Calculated properties

r2SCAN gives CoFeNb2Te4 [P3m1] a V/N of 25.2 Å^3/atom.
r2SCAN+rVV10 gives Te3YZr2 [Amm2, #38] a calculated density of 7.06 g/cm^3, an energy above the convex hull of competing phases of 66 meV atom⁻¹, a cohesive energy of 5.17 eV per atom and a Fermi-level density of states of 0.21 per eV per atom.
r2SCAN predicts that CoGaNi3Ti2Zn [R3m, #160] has a calculated density of 7.82 g/cm^3, an energy above the convex hull of competing phases of 10 meV atom⁻¹, a cohesive energy of 4.51 eV per atom and a Fermi-level density of states of 0.66 per eV per atom.
r2SCAN gives FNbO2 [R-3m, #166] a formation energy of -2.95 eV per atom.
HSE06 gives AlAs2GaSeZn [P3m1, #156] a V/N of 23.1 Å^3/atom.
r2SCAN+U predicts that InGaTiO5 [P-1] has a magnetization M of 0.00 Bohr magnetons per atom.
r2SCAN+rVV10 gives BaInN5Nb2 [Pnma, #62] a V/N of 16.0 Å^3/atom.
r2SCAN+rVV10 gives Br7MoTc [P-1, #2] a maximum magnetic moment on an individual atom of 2.09 μ_B, a magnetisation μ0M of 0.00 T and a ferromagnetic stabilization energy relative to the lowest competing magnetic order of -25 meV per magnetic atom.
r2SCAN gives Li4O3 [C2/m, #12] a calculated density of 2.13 g/cm^3, an energy above the convex hull of competing phases of 21 meV atom⁻¹ and a cohesive energy of 3.82 eV per atom.
r2SCAN gives Co2InNi3 [P4mm, #99] a formation energy of 0.00 eV per atom.
PET-MAD, harmonic, on a structure that the potential relaxed and DFT didn't predicts that SrTa3Au [Pmma] has a lowest zone-center optical phonon frequency (MLIP, imaginary shown as negative) of 6 cm⁻¹, a highest Γ-point phonon frequency without LO-TO splitting (machine-learning potential) of 157 cm⁻¹, a lowest vibrational wavenumber among modes that double the unit cell (machine-learned force field, negative when imaginary) of 2 cm⁻¹, a most negative phonon frequency (MLIP, 0 if no imaginary modes) of 0 cm⁻¹, a highest phonon frequency from a machine-learned interatomic potential of 163 cm⁻¹ and a MLIP-predicted mean phonon wavenumber of 97 cm⁻¹.
r2SCAN gives La2Cr2B3 [R-3m] a calculated density of 5.82 g/cm^3, an energy above the convex hull of competing phases of 108 meV atom⁻¹, a cohesive energy of 5.02 eV per atom and a Fermi-level density of states of 0.26 per eV per atom.
r2SCAN+rVV10 gives the As2Ba2BeMn2Te2 (111) surface [P-4m2, #115] a surface energy γ of 0.77 J/m^2.
r2SCAN+rVV10 predicts that O7PdTa2 [C222_1, #20] has a calculated density of 8.44 g/cm^3, an energy above the convex hull of competing phases of 38 meV atom⁻¹ and a cohesive energy of 6.41 eV per atom.
r2SCAN gives NbO5P [C2/c, #15] a computed min. direct gap of 3.03 eV.
r2SCAN+rVV10 gives GaHgISeTe [Cm, #8] a formation energy of -0.41 eV per atom.
r2SCAN predicts that NiCoSeS3 [P21] has a B0 of 97 GPa.
r2SCAN+U predicts that Fe3Ni3O8 [Imma, #74] has a magnetization M of 0.00 Bohr magnetons per atom.
r2SCAN gives Ni3Pd5Se [Amm2, #38] a V/N of 14.5 Å^3/atom.
r2SCAN gives L12 CrPt3 a rigidity modulus of 91 GPa and a modulus of elasticity in tension of 242 GPa.
r2SCAN predicts that O4PdRu2 [Pmn2_1, #31] has a formation energy of -0.97 eV per atom.
r2SCAN+DMFT at 600 K with J = 0.44 eV and a fixed double counting predicts that Heusler Co2TiSn [Fm-3m] (j: 0.44, double counting: fixed, bands: r2scan, kelvin: 600) has a percentage of magnetic-ion-derived states at the poorer edge of the DMFT gap Eg, reported as 0 if Eg is zero or set by a wide band of 0.00 %.
r2SCAN+rVV10 gives Ag3Co3Sb4 [I-43d, #220] a V/N of 19.1 Å^3/atom.
r2SCAN+U+rVV10 gives TiF4 [P212121] a magnetization M of 0.00 Bohr magnetons per atom.
r2SCAN predicts that BaIrTe3 [Cmcm, #63] has a calculated density of 8.00 g/cm^3, an energy above the convex hull of competing phases of 244 meV atom⁻¹, a cohesive energy of 4.01 eV per atom and a Fermi-level density of states of 0.53 per eV per atom.
r2SCAN+U predicts that GaO5Sr2Y [C2/m, #12] (no spin) has a V/N of 14.2 Å^3/atom.
r2SCAN+U predicts that CuFeSc2O5 [R3m] has a formation energy of -2.73 eV per atom.
r2SCAN+rVV10 predicts that AlNS2Ti [P-3m1, #164] has a formation energy of -1.51 eV per atom.
r2SCAN predicts that In2Ge [P-1] has a V/N of 25.8 Å^3/atom.
r2SCAN predicts that ThScAu2InSn [P-4m2] has a calculated density of 9.97 g/cm^3, an energy above the convex hull of competing phases of 41 meV atom⁻¹ and a cohesive energy of 4.50 eV per atom.
r2SCAN+rVV10 gives GaSbSn [P6_3/mmc, #194] a magnetization M of 0.00 Bohr magnetons per atom.
r2SCAN+rVV10 predicts that MnSb2Se5 [P-1, #2] (remark: the magnetic order is undecided) has a maximum magnetic moment on an individual atom of 3.23 μ_B, a magnetisation μ0M of 0.17 T, a spin polarization ratio at the Fermi energy (absolute value) of 99 % and a ferromagnetic stabilization energy relative to the lowest competing magnetic order of 0.0 meV per magnetic atom.